Computed values

Q: What does r²SCAN+rVV10 give for Pd5Pt3Si8 [No. 6] (+3.6% shear strain between [001] and [010])?
A: The density of states within about 0.4 eV of the Fermi energy is 0.247 states/eV per atom.

Q: What does PBE+rVV10L give for MoFe [Cmmm]?
A: The density of states within about 0.4 eV of the Fermi energy is 0.843 states/eV per atom and the largest local spin magnetic moment μ_spin is 2.075 Bohr magnetons.

Q: What does revPBE give for FeMn2Te3 [No. 167] (at 2 GPa)?
A: The density of states within about 0.4 eV of the Fermi energy is 1.046 states/eV per atom, the degree of spin polarisation around EF is -33.82 % and the largest local spin magnetic moment μ_spin is 2.575 Bohr magnetons.

Task: estimate the rSCAN result for Al5BN3Sb3 [Cm] (at 3 GPa).
Answer: density of states within about 0.4 eV of the Fermi energy 0.188 states/eV per atom

Q: What does PBE give for Ni8PtRu3 [No. 12]?
A: The density of states within about 0.4 eV of the Fermi energy is 1.741 states/eV per atom.

Task: estimate the LAK result for Fe [I4/mmm].
Answer: density of states within about 0.4 eV of the Fermi energy 1.062 states/eV per atom and largest local spin magnetic moment μ_spin 2.590 Bohr magnetons
Measurements on Fe (γ (fcc)) find an ordered moment of 0.7 μB (for Fe, precipitates in fcc copper, 1.5-4.6 K, neutron diffraction).

Q: What does PBEsol give for Cr2Nb2C3Si [P3m1] (+1% biaxial strain in the (0001) plane) (remark: doubtful)?
A: The density of states within about 0.4 eV of the Fermi energy is 0.684 states/eV per atom, the degree of spin polarisation around EF is 16.54 % and the largest local spin magnetic moment μ_spin is 1.418 Bohr magnetons.

Task: estimate the AM05 result for RuIr3O8 [R-3] (remark: doubtful: the average over energy may be far from the value at the Fermi level itself, and can even change the other way).
Answer: density of states within about 0.4 eV of the Fermi energy 0.578 states/eV per atom

Task: estimate the r2SCAN result for MnFePt [I4mm].
Answer: density of states within about 0.4 eV of the Fermi energy 0.608 states/eV per atom and largest local spin magnetic moment μ_spin 3.671 Bohr magnetons

Task: estimate the PBEsol result for As3ClI2Sn6 [No. 12] (at 1.5 GPa).
Answer: density of states within about 0.4 eV of the Fermi energy 0.160 states/eV per atom

Task: estimate the r2SCAN result for ordered W0.25Mo0.75O2 [No. 65] (on the lattice of WRu3O8).
Answer: density of states within about 0.4 eV of the Fermi energy 0.440 states/eV per atom

Task: estimate the PBEsol result for NiPtCd2Al8 [P2/m] (+0.75% biaxial strain in the (001) plane).
Answer: density of states within about 0.4 eV of the Fermi energy 0.311 states/eV per atom, strain energy per atom 0.973 meV per atom and average in-plane stress (tensile positive) 1.125 GPa

Q: What does PBE+D3(BJ) give for AsClFeZn [No. 8] (+2.4% biaxial strain in the (001) plane, other dimensions held) (remark: doubtful)?
A: The density of states within about 0.4 eV of the Fermi energy is 0.729 states/eV per atom.

Q: What does LDA give for Ga3N2P [No. 156] (+2.4% biaxial strain in the (0001) plane, other dimensions held)?
A: The density of states within about 0.4 eV of the Fermi energy is 0.046 states/eV per atom.

Task: estimate the r²SCAN+rVV10 result for S3TeVW [No. 31] (remark: doubtful).
Answer: density of states within about 0.4 eV of the Fermi energy 0.441 states/eV per atom

Q: What does r2SCAN give for Sr3Ru2O5Br2 [I4/mmm] (+1.5% biaxial strain in the (001) plane)?
A: The density of states within about 0.4 eV of the Fermi energy is 0.548 states/eV per atom.

Q: What does PBE give for S10Ta3V [No. 6]?
A: The density of states within about 0.4 eV of the Fermi energy is 0.385 states/eV per atom.

Q: What does PBE give for N3Sc2Y [No. 164]?
A: The density of states within about 0.4 eV of the Fermi energy is 0.037 states/eV per atom.

Task: estimate the WC result for Co3Nb2Ta [No. 8].
Answer: density of states within about 0.4 eV of the Fermi energy 1.030 states/eV per atom

Q: What does WC give for IrMnS4 [No. 14] (remark: doubtful)?
A: The density of states within about 0.4 eV of the Fermi energy is 0.155 states/eV per atom.

Q: What does r2SCAN give for VCoSi [Pnma] (remark: doubtful: the average over energy may be far from the value at the Fermi level itself, and can even change the other way)?
A: The density of states within about 0.4 eV of the Fermi energy is 0.619 states/eV per atom.

Q: What does PBEsol give for AuGaTe2 [No. 141] (remark: doubtful: the k-mesh, or the interpolation on it, may be too coarse)?
A: The density of states within about 0.4 eV of the Fermi energy is 0.457 states/eV per atom.

Task: estimate the r2SCAN result for C2TaV [No. 174] (at 10 GPa) (remark: doubtful: the average over energy may be far from the value at the Fermi level itself, and can even change the other way).
Answer: density of states within about 0.4 eV of the Fermi energy 0.391 states/eV per atom

Q: What does WC give for NbSi4Ti [No. 11] (on the lattice of TiVSi4)?
A: The density of states within about 0.4 eV of the Fermi energy is 0.390 states/eV per atom.